Simulation summary

| Compound | Symmetry | System | Method | Mean atomic volume [Å3/atom] |
|---|---|---|---|---|
| Pb2CdSnTe4 | P4mm | ε_biax = -2.4% in the (110) plane | DFT-r2SCAN | 31.3 |